DFT results

Calculations on interstitial O in cubic Y2O3 (Ia-3) (charge -1, spin 1/2, about C1 symmetry, nucleus: Y with 6 O at 2.24 to 2.32 Å, 3.96 Å from the atom with the most spin) with HSE06 hybrid DFT (remark: this charge is never the stable one) yield a Voronoi spin population of the atom of 0.001 electrons, a p-projected spin magnetization within the atom's PAW sphere of 0.002 electrons and a f component of the site's PAW-sphere spin magnetisation of 0.001 electrons.

With HSE06 on r²SCAN geometries, we obtain for a Zn atom (bonded to 5 O at 2.01 to 2.19 Å) in a-In–Ga–Zn–O with cation ratio In:Ga:Zn = 5:1:6 (quenched structure 2, no defects) (remark: such values missed their lab check; a learned potential made the glass) a nuclear quadrupole coupling constant C_Q of ⁶⁷Zn of 10.4 MHz.

With ωB97M-V/SMD//B3LYP-D4, we obtain for Zr-O bond breaking by HCl(aq) in ZrO2 modeled as a Zr(OH)2F-OZr(OH)3 cluster (reactants plus 3 explicit H2O, preformed etchant complex conc. 1 M, incoming group attaches to the metal first) (remark: this method missed its lab check; includes the metal's uptake of water; the metal may hold too few waters; forms with a further bridge, which can be much lower, were left out) an electronic energy of the reactant complex relative to the isolated reactants of -171.8 kJ mol⁻¹, an E_el(TS1, Zr-Cl formation) − E_el(separated reactants) of -158.8 kJ mol⁻¹, a reaction intermediate electronic energy (bond not yet cleaved, incoming non-water group coordinated to the metal, zero at infinitely separated reactants) of -192.3 kJ mol⁻¹, a ΔE_elec of the Zr–O bond-breaking transition state TS2 vs. separated reactants of -137.5 kJ mol⁻¹ and an electronic energy of the post-reactive complex measured from the reactants at infinite separation of -153.1 kJ mol⁻¹.

With r²SCAN on HSE06 geometries, we obtain for a defect pair of silicon-site phosphorus and nitrogen-site oxygen in beta-Si3N4 (P6_3/m) (charge +1, spin 1/2, on the N site with 3 Si at a mean 1.73 Å, about Cs symmetry, nucleus: N with 3 Si at 1.74 to 1.75 Å, 2.61 Å from the atom with the most spin) (remark: this charge is never the stable one) a ¹⁴N nuclear quadrupole coupling constant of -1.90 MHz and a Voronoi spin population of the atom of 0.060 electrons.

With r2SCAN meta-GGA, we obtain for an O atom (bonded to 1 In and 2 Ga; 2.73 Å from the defect) at interstitial H (charge +1; as a hydroxyl; nearest metals In at 2.6 Å, Ga at 2.6 Å, In at 2.6 Å, Ga at 2.6 Å and In at 2.9 Å) in a-In–Ga–Zn–O with cation ratio In:Ga:Zn = 2:1:1 (remark: not checked against measurements; a learned potential made the glass; includes a lasting rearrangement of the glass; without the cell's charged background, about 0.2 eV higher per unit of positive charge; with the core hole its sign may differ) an initial-state O 1s core-level shift (CLS) from the mean O binding energy in the defect-free film of -0.13 eV and an initial-state contribution to the O 1s binding energy shift, referenced to the same atom with no defect present of -0.02 eV.

Calculations on P on As's site in monoclinic As2Se3 (P21/c) (on the 4e site with 3 Se neighbours at a mean 2.42 Å) with HSE06 hybrid DFT yield an only thermodynamically stable charge state of 0.00 e.

With rev-vdW-DF2//r²SCAN+rVV10, we obtain for the reaction Ru(chd)(CO)3 → Ru(chd)(CO)2* + CO* (Ru(chd)(CO)3 = tricarbonyl(1,3-cyclohexadiene)ruthenium) at a full inhibitor layer of butylphosphonic acid (bound by BuPO3H2 → PC4H10O3* + ½ H2; 5.6 per nm²) on clean (100)-oriented TiN surface (surface cell area 1.78 nm²) (remark: not checked against measurements; a surface atom is drawn up, over an unknown barrier; from a constrained structure, not a true saddle; its electronic state is in doubt) an apparent activation energy relative to the separated reactants of 8.81 eV, a ΔE‡ (from the adsorbed state) of 9.13 eV and a shift of the transition-state energy by the inhibitor, inhibited less uninhibited surface, each at its best site of 9.28 eV.

With a collision-limit estimate on ωB97M(2)//PBE0-D3(BJ) with Lindemann falloff, we obtain for the gas-phase reaction Ir(EtCp)(chd) → Ir(EtCp) + chd (chd: 1,3-cyclohexadiene) (remark: not checked against measurements; the products need a change of spin) a log10 of the upper limit to the rate constant in s⁻¹ at 300 °C in 100 Pa of N2 of -23.6.

With rev-vdW-DF2//r²SCAN+rVV10, we obtain for (3-aminopropyl)triethoxysilane adsorbed on clean (110) facet of W (surface cell area 1.13 nm²) (remark: this method missed its lab check on desorption) an adsorption energy for molecular (undissociated) adsorption, negative if favourable of -2.46 eV.

Calculations on tricarbonyl(trimethylenemethane)ruthenium adsorbed on a full inhibitor layer of acetic acid (bound by AcOH + OH* → C2H3O2* + H2O; 3.8 per nm²) on disordered RuO2/Ru(0001) with 3.8 OH nm⁻², a stand-in for ruthenium's native oxide (lateral cell area 1.57 nm², under 10 Pa of gas) with transition-state theory on optB88-vdW//r²SCAN+rVV10 (remark: not checked against measurements; its electronic state is in doubt; one patch of a glass that a learned potential made; with estimated vibrations) yield a log10 of the fractional coverage of physisorbed or chemisorbed intact molecules in equilibrium with the gas at 250 °C, not counting reactions of -4.7.

With HSE06 hybrid DFT, we obtain for a defect pair of oxygen-site nitrogen and gallium-site aluminum in InGaZnO4 (P2/m) (Ga and Zn ordered in rows, charge +2, spin 1/2, on the O site with 2 Ga and 2 Zn at a mean 1.99 Å, about Cs symmetry, nucleus: In with 6 O at 2.13 to 2.23 Å, 3.02 Å from the atom with the most spin) a C_Q(¹¹⁵In) of 154 MHz, a η of 0.44, a Voronoi spin population of the atom of -0.001 electrons, a s-projected spin magnetization within the atom's PAW sphere of -0.001 electrons and a p-projected spin magnetization within the atom's PAW sphere of -0.002 electrons.

With r2SCAN meta-GGA, we obtain for a defect pair of nitrogen-site fluorine and gallium-site boron in wurtzite GaN (charge +2, Cs symmetry, local vibrational mode: the 2nd highest of 9) a harmonic wavenumber of 920 cm-1 and a harmonic local-mode frequency with boron-10 substituted for the defect's boron-11 atom of 950 cm-1.

With r²SCAN+rVV10, we obtain for Si on N's site in free-standing monolayer h-BN (remark: such values missed their lab check) a (+1/0) CTL above the VBM of -0.23 eV, a CTL (+1/0) w.r.t. vacuum of -6.27 eV, a (0/-1) CTL above the VBM of 2.70 eV and a CTL (0/-1) w.r.t. vacuum of -3.35 eV.

With r²SCAN+rVV10//rev-vdW-DF2, we obtain for the surface reaction CH3C_ads → CH3_ads + C_ads over Rh(211) (remark: the same calculation in rev-vdW-DF2 missed its lab check; the slab's lower magnetic state isn't used) a transition-state energy relative to the adsorbed reactant of 1.22 eV.

Calculations on the dissociation of adsorbed Al(CH3)2 into adsorbed Al(CH3) and CH3 on the Al-terminated Al3Ti(110) surface with harmonic transition-state theory on RPBE//rev-vdW-DF2 (remark: no saddle, as the path falls straight to the products) yield a log10(k_f/s⁻¹) at 200 °C of 11.8, a log10(k_f/s⁻¹) at 300 °C of 11.9, a log10(k_f/s⁻¹) at 400 °C of 12.0 and a log10 of the site-normalized backward rate constant in s⁻¹ at unit coverages, 300 °C of 10.5.

Calculations on LaIr2B2C (I4/mmm) (r2SCAN structure) with HSE06 + Boltzmann transport with a constant relaxation time (remark: the same calculation in r2SCAN missed its lab check on Hall coefficients for a constant mean free path) yield an ordinary Hall effect (OHE) coefficient in a weak a-axis magnetic field at 295 K (negative for electrons) of 3.45 ×10⁻¹⁰ m³/C, a normal Hall coefficient at 295 K in a weak magnetic field parallel to c (negative for n-type conduction) of 0.841 ×10⁻¹⁰ m³/C and an ordinary Hall coefficient R_0 in the weak-field limit at 295 K, averaged over directions (negative for electron-like carriers) of 2.58 ×10⁻¹⁰ m³/C.

Calculations on a Ga atom (bonded to 4 O; 2.60 Å from the defect) at interstitial H (charge -1; as a hydroxyl; nearest metals Ga at 2.3 Å, Zn at 2.5 Å, Ga at 2.6 Å, In at 2.8 Å and In at 2.8 Å) in a-In–Ga–Zn–O with cation ratio In:Ga:Zn = 3:2:1 with LAK on r²SCAN geometries (remark: such values missed their lab check; a learned potential made the glass; metals trap two of the electrons, and in HSE06 such forms are almost never as stable as charge +1; includes a lasting rearrangement of the glass) yield a C_Q(⁷¹Ga) of -20.4 MHz.

Calculations on Mn on Si's site in 4H-SiC (P63mc) (on the hexagonal site of Si, net spin 4 μB at charge -1 and 5 μB at charge -2) with HSE06 hybrid DFT (remark: such values missed their lab check) yield a photoluminescence linewidth at 0 K for recombination of a conduction-band electron with the defect in charge state -1 of 0.41 eV and a full width at half maximum of the emission band at 0 K for hole capture at charge -2 of 0.36 eV.

With PBEsol on rescaled r²SCAN geometries, we obtain for C trapped at a vacancy of Ni in NiAl (Pm-3m) (C next to 1 Ni and 4 Al) (remark: not checked against measurements) an interstitial C–vacancy binding energy without zero-point correction (positive = attractive) of 0.39 eV and an energy released when the vacancy captures an interstitial C atom (positive if exothermic, with r²SCAN zero-point correction) of 0.41 eV.

With r2SCAN meta-GGA, we obtain for an interstitial hydrogen atom in ferroelectric orthorhombic HfO2 (net spin moment: 1 μB for charge 0, 0 μB for charge -1, metastable defect configuration for charge 0) (remark: one charge is never the lowest (negative U); such barriers missed their lab check, and real ones can be far lower) a ΔE_b for e⁻ capture (Marcus), initial charge state 0 of 0.16 eV and a hole capture barrier from Marcus theory (initial charge state -1) of 0.00 eV.

Calculations on wurtzite-type Zn0.67Mg0.33O containing 2.08 at.% substitutional selenium on an anion basis (single-domain, fully relaxed Zn32Mg16O47Se supercell, one special quasi-random structure) with r²SCAN+rVV10 (remark: not checked against measurements) yield a stiffness coefficient C11 of 203 GPa, a stiffness coefficient C12 of 121 GPa, a stiffness coefficient C13 of 107 GPa, a stiffness coefficient C33 of 191 GPa and a stiffness coefficient C44 of 42 GPa.

With transition-state theory on HSE06-D3(BJ)//r²SCAN+rVV10, we obtain for the reaction Hf(NO3)4 → Hf(NO3)3* + NO3* (with one of the surface's OH pulled off it and onto the Hf) on amorphous Ta2O5 film surface with an areal OH density of 4.7/nm² (lateral cell area 1.27 nm², under 10 Pa of gas) (remark: r2SCAN+rVV10 missed its lab check on sticking probabilities; one patch of a glass that a learned potential made; the slab has a lower form; with estimated vibrations) a log10 of the forward rate constant from the adsorbed state (s⁻¹) at 250 °C of 0.1.

With RPBE//rev-vdW-DF2, we obtain for Al(CH3)(ads) on Co(0001) (supercell area of 0.85 nm²) (remark: not checked against measurements; at best metastable in rev-vdW-DF2; a forced packing, past saturation) a mean formation energy per adsorbate at 11.8 per nm², against Al(s), CH4(g) and H2(g) of 0.86 eV.

Calculations on magnesium-site zirconium in MgO (Fm-3m) (minimum-energy configuration at every charge state) with HSE06 hybrid DFT (remark: the supercell may bias an open shell's anisotropy; not checked against measurements) yield a lowest eigenvalue of the elastic dipole tensor in charge state +1, with the Fermi level at the VBM (positive for lattice expansion) of 7.7 eV, an intermediate principal value of the elastic dipole tensor (positive = expansive) for charge state +1, Fermi level at the VBM of 10.7 eV and a P_1 in the +1 charge state for E_F = E_v (elastic dipole principal values ordered P_1 ≥ P_2 ≥ P_3, positive for dilatation of the crystal) of 10.7 eV.

With CCSD(T)//ωB97X-D3(BJ), we obtain for gas-phase SiCl3⁺ production via e⁻ + SiCl3(O2CH) → SiCl3⁺ + O2CH + 2e⁻ (remark: not checked against measurements) a thermochemical threshold at 0 K of 13.04 eV.

Calculations on P6_3mc GaN with a substitutional Be_Ga concentration of 6.1×10²⁰ cm⁻³ (1.39% of Ga sites) (periodic neutral impurities, r2SCAN lattice of the undoped host, spin-orbit coupling neglected) with r2SCAN meta-GGA (remark: not checked against measurements) yield a hole Fermi energy measured down from the top of the valence band of 0.093 eV and a height of the conduction-band minimum (CBM) above the Fermi energy of 2.409 eV.

With ωB97X-D3(BJ), we obtain for gaseous MoOCl3 (name: trichlorooxomolybdenum) a charge on the Mo atom from Hirshfeld population analysis (HPA) of 0.76 e, a charge on the O atom from Hirshfeld population analysis (HPA) of -0.27 e, a Hirshfeld atomic charge of each Cl of -0.16 e, a Hirshfeld ρ_s(Mo) of 0.76, a Hirshfeld ρ_s(O) of -0.01 and a lowest spin population on an individual chlorine atom from Hirshfeld analysis of 0.07.

Calculations on an O vacancy with added H near the interface of amorphous Al2O3 on amorphous InGaZnO4 (1.5 Å into the amorphous InGaZnO4 from interface 1) with r2SCAN meta-GGA (remark: one site in one model; the passivant doesn't stay bonded at the defect; this method missed its lab check) yield an O–H separation at charge state +3 of 0.994 Å, a harmonic O-H stretching-mode wavenumber (q = +3) of 3109 cm-1, an anharmonically corrected O-H stretching frequency, q = +3 of 2711 cm-1, a harmonic O–D stretching frequency, charge state +3 of 2264 cm-1 and an anharmonic fundamental O–²H stretch wavenumber, charge state +3 of 2059 cm-1.

With r²SCAN+rVV10//rev-vdW-DF2, we obtain for cleavage of Ir(CH2CHCH2)(CO)3* into Ir(CH2CHCH2)(CO)2* and CO* on IrSi(011) terminated by Si (axis convention b < a < c) (remark: this method puts whole depositions too far uphill) a ΔE of reaction with adsorbates at infinite separation of -0.59 eV.

Calculations on the reaction La* + 3 F* + Al(CH3)3(g) → La vacancy + LaF2(CH3)(g) + AlF(CH3)2(g) at a top La atom (originally bonded to 9 F) on LaF3(0001) (1.33 nm² supercell) with rev-vdW-DF2//r²SCAN+rVV10 (remark: r2SCAN+rVV10 missed its lab check on which materials etch) yield an overall reaction energy, normalised to the number of atoms removed of 6.04 eV.

Calculations on vapor-phase Mo(PH3) splitting into one molybdenum atom and PH3 with B2GP-PLYP-D3(BJ)//ωB97X-D3(BJ) (remark: not checked against measurements; a species has a lower, rearranged form) yield a bond strength (BDE, 0 K) of 0.25 eV.

Calculations on aluminum-site palladium in alpha-Al2O3 (R-3c) (defects of charge +1, no scattering by free electrons or holes, mean over crystal directions) with r²SCAN + T-matrix and Boltzmann transport (remark: this method missed its lab check on dopants that give free carriers; the defect's scattering is probably a little low) yield a defect concentration at which κ_latt(300 K) is 10% below its defect-free value of 3.5e+19 cm^-3 and a defect concentration at which κ_latt(300 K) is 50% below its defect-free value of 5.8e+20 cm^-3.